Calculated properties

Within AM05, rocksalt tantalum(III) nitride is found to have a N(E) within ~0.2 eV of EF of 0.409 states/eV per atom.
In4Ga4Se6TeS in Amm2 was studied in r²SCAN (remark: doubtful: it includes the strain energy of another functional's geometry), where its enthalpy of formation equals -0.55 eV/atom.
Within AM05, Ge4PdPt3 in Pm, #6 (+2% [010] uniaxial strain) is found to have a N(E) within ~0.2 eV of EF of 0.271 states/eV per atom.
Ba4Nb2O9 in P-3m1, #164 was studied in r²SCAN (remark: doubtful), where its electron effective mass equals 0.77 m_0.
PtCuAl2 in P2/m was studied in GGA-PBEsol, where its N(E) within ~0.2 eV of EF equals 0.321 states/eV per atom and its average band velocity magnitude at EF equals 7.436 10⁵ m/s.
Within PBE+D3(BJ), AgF2HLi2 in P-3m1, #164 ((0001) plane strained biaxially by -0.75%) (remark: doubtful) is found to have a N(E) within ~0.2 eV of EF of 0.056 states/eV per atom.
Within PBEsol+SOC, hexagonal tungsten monocarbide ((0001) plane strained biaxially by -2%) is found to have a calculated energy gap of 0.00 eV. Measurements on unstrained WC (P-6m2) find a band gap of 0 eV (a metal, no gap).
Bi2IBr in Cm was studied in PET-MAD-S 1.6+D3(BJ) (machine-learned potential) (remark: without LO-TO splitting), where its maximum zone-center phonon frequency (no LO-TO splitting) equals 142 cm-1.
Within GGA-PBE, Ca2CoGa3 in Fmmm is found to have an enthalpy of formation of -0.33 eV/atom.
AlInN2 in Cm, #8 was studied in RPBE, where its electron effective mass equals 0.15 m_0.
Within GGA-PBEsol, B2NbTa in Amm2, #38 is found to have a volume of 11.1 Å^3/atom.
AgBiFe2O4 in P4/nmm, #129 was studied in PBE+U, where its max. atomic spin moment ms equals 3.720 Bohr magnetons.
Within PET-OMat-S (machine-learned potential), Pb4S4SnTe in R3m, #160 (+4.5% [010] uniaxial strain) is found to have a volume of 28.5 Å^3/atom.
Y3CF5 in P-62m was studied in GGA-PBEsol (remark: doubtful), where its hole effective mass (harmonic mean over directions) equals 0.569 m_0.
MnIr3 in P63/mmc was studied in RPBE (remark: not the ground state), where its magnetic moment equals 0.45 μ_B/atom.
Within GGA-PBEsol, In (indium metal) in R-3m, #166 (remark: doubtful) is found to have a N(E) within ~0.4 eV of EF of 0.444 states/eV per atom.